ThCuPO in P4/nmm, (101) surface, 10.5 Å film; SevenNet-l3i5 (machine-learned potential); surface energy: 1.1 J m⁻²
BiIn2Sr in No. 59, (100) surface, 9.7 Å film; PET-OMat-S (machine-learned potential); surface energy: 0.3 J m⁻²
N2TiV2W in No. 44, (100) surface, 3.9 Å film; DFT-HSE06 (remark: doubtful: it includes the strain energy of another functional's geometry); surface energy: 1.8 J m⁻²
GeTiZr in No. 139, (001) surface, 7.4 Å film; HISS (remark: doubtful: it includes the strain energy of another functional's geometry); surface energy: 1.8 J m⁻²
CaHf2Ir2 in No. 139, (100) surface, 6.6 Å film; r²SCAN+SOC; surface energy: 1.8 J m⁻²
Mo2Zn in P-3m1, (10-10) surface, 7.7 Å film; DFT-r2SCAN; surface energy: 3.0 J m⁻²
La2Pd2Pt in No. 71, (010) surface, 13.3 Å film; DFT-PBEsol; surface energy: 1.1 J m⁻²
Co3Fe3Ni2Pt2 in No. 99, (110) surface, 7.9 Å film; DFT-HSE06 (remark: doubtful: it includes the strain energy of another functional's geometry); surface energy: 2.2 J m⁻²
Ni5RhTi6 in No. 12, (100) surface, 19.1 Å film; DFT-r2SCAN (remark: doubtful: it includes the strain energy of another functional's geometry); surface energy: 2.0 J m⁻²
Mn2NbV in No. 123, (110) surface, 8.3 Å film; SevenNet-0 (machine-learned potential); surface energy: 2.4 J m⁻²
CeRuSi3 in I4mm, (100) surface, 4.1 Å film; DFT-r2SCAN; surface energy: 1.5 J m⁻²
Fe in No. 225, (001) surface, 10.2 Å film; DFT-PBEsol; surface energy: 3.1 J m⁻² [observed: Fe (bcc, Im-3m): mean surface energy = 2.1 J/m²]
Nb2Te in No. 12, (110) surface, 10.2 Å film; HISS (remark: doubtful: it includes the strain energy of another functional's geometry); surface energy: 1.4 J m⁻²
Co3Ni2Si5 in No. 123, (110) surface, 5.9 Å film; DFT-r2SCAN; surface energy: 0.8 J m⁻²
Pt4Sn in No. 74, (001) surface, 22.0 Å film; DFT-r2SCAN; surface energy: 1.8 J m⁻²
Zr6Ti12O in R-3m, (0001) surface, 9.6 Å film; DFT-r2SCAN; surface energy: 2.1 J m⁻²
Ti2NbGe6 in C222, (001) surface, 20.2 Å film; DFT-r2SCAN; surface energy: 1.7 J m⁻²
HgSe in No. 59, (001) surface, 12.8 Å film; DFT-PBEsol; surface energy: 0.3 J m⁻²
PdRh3 in No. 123, (110) surface, 7.6 Å film; DFT-HSE06 (remark: doubtful: it includes the strain energy of another functional's geometry); surface energy: 2.4 J m⁻²
ClCsF6 in No. 148, (11-20) surface, 15.8 Å film; r²SCAN+SOC (remark: doubtful: it includes the strain energy of another functional's geometry); surface energy: 0.1 J m⁻²
Ti5Pt4Pd in P4/mmm, (110) surface, 7.9 Å film; DFT-r2SCAN; surface energy: 2.1 J m⁻²
ordered Ga0.6Al0.4P in No. 5, (100) surface, 4.3 Å film; DFT (LDA) (remark: doubtful: it includes the strain energy of another functional's geometry); surface energy: 1.6 J m⁻²
AlPd8 in No. 139, (001) surface, 5.8 Å film; SG4 (remark: doubtful: it includes the strain energy of another functional's geometry); surface energy: 2.0 J m⁻²
CrRu2 in No. 12, (100) surface, 13.9 Å film; DFT-r2SCAN; surface energy: 2.9 J m⁻²